Crystal & Space group & System & observed & Functional & Result \\
\hline
Lu$_2$Cu$_3$GaO$_6$ & P6$_3$/mcm & - & - & r2SCAN+U & calculated density 7.35 g cm⁻³ \\
Ag3Sn4 & R-3m & - & - & r2SCAN meta-GGA & net transport spin polarization along the majority-spin direction 0.00 %; minimum plasma energy ħω_p over all directions 6.78 eV; ω$_p$ (maximum over directions) 7.20 eV; bulk resistivity times mean free path, ρ$_{0λ}$ 11.3 10⁻¹⁶ Ω m²; ρλ along the best axis 10.8 10⁻¹⁶ Ω m²; ρ$_{0λ}$ along the worst transport axis 12.3 10⁻¹⁶ Ω m² \\
MoBe$_2$C$_2$ & P$\bar{3}$m1 & - & - & r2SCAN+rVV10 & V/N 8.2 Å3/atom \\
CsAu$_3$S$_2$ & P$\bar{3}$m1 & - & - & HSE06 hybrid DFT & calculated smallest direct gap 3.05 eV \\
(C2H6)(CH4)(HCl)2(PBrF2) & P1 & - & - & r2SCAN+rVV10 & shear modulus μ 3 GPa; modulus of elasticity in tension 7 GPa \\
Ta$_2$W$_3$Ge$_2$Si$_8$(001) & P4/nmm & - & - & r2SCAN+rVV10 & E$_{surf}$ 1.69 J/m² \\
Sn$_2$GeRuS$_4$ & Cmc2$_1$ & - & - & r2SCAN meta-GGA & magnetic moment 0.00 μB per atom \\
Sr2W2O7 & C2/c & temperature: 300 & - & r2SCAN+U & relative weight of four-phonon processes in the scattering of heat-conducting phonons at room temperature (r2SCAN+U Boltzmann transport) 14.7 %; phonon mean free path at 50% cumulative lattice thermal conductivity at room temperature (BTE, r2SCAN+U) 4.7 nm \\
Mn5Si3-type Zr$_5$Si$_3$ & - & - & - & r2SCAN meta-GGA & bulk modulus B 133 GPa \\
CuPdO$_2$ & Pmmm & temperature: 300 & - & Boltzmann equation in PET-MAD, on a structure that the potential relaxed and DFT didn't & relative coherence contribution to the lattice thermal conductivity at room temperature (BTE, machine-learned potential) 0.00 %; four-phonon scattering fraction for heat-carrying phonons at room temperature (BTE, MLIP) 10.0 %; phonon mean free path at 50% cumulative lattice thermal conductivity at room temperature (BTE, machine-learning potential) 66.8 nm; aa component of the lattice thermal conductivity tensor at room temperature (phonon Boltzmann equation, ML interatomic potential) 54.76 W/m·K; b-axis lattice thermal conductivity at room temperature (machine-learned interatomic potential, phonon BTE) 30.82 W/m·K; c-axis κ$_{lat}$ at room temperature from Boltzmann transport with a machine-learned force field 34.27 W/m·K \\
TaNbO$_2$ & R$\bar{3}$m & - & - & r2SCAN meta-GGA & shear modulus μ 167 GPa; modulus of elasticity in tension 416 GPa \\
PtVO$_4$ & I4$_1$md & temperature: 300 & - & Boltzmann equation in the hybrid HSE06 & average phonon broadening relative to mode frequency at room temperature from the BTE with the HSE06 hybrid functional 1.21 %; ratio of coherences' conductivity κ$_C$ to total lattice thermal conductivity at room temperature (Boltzmann equation, HSE06) 2.23 % \\
rhombohedral lanthanum iron oxide & R$\bar{3}$c & - & LaFeO3 (orthorhombic perovskite, Pnma): saturation moment per atom 0.0088 μB (single crystal, in a saturating field, weak ferromagnetic moment of canted antiferromagnet) & HSE06 hybrid DFT & magnetic moment 0.00 μB per atom \\
Si27As4 & I-43m & - & - & r2SCANh & V/N 20.5 Å3/atom \\
Tl$_4$AgGaTe$_4$ & P$\bar{4}$2m & - & - & HSE06 hybrid DFT & calculated smallest direct gap 1.43 eV; calculated SOC-corrected band gap 0.55 eV \\
SrAcGaTiO6 & P21/m & - & - & PBE0 & calculated E$_g$ 5.71 eV \\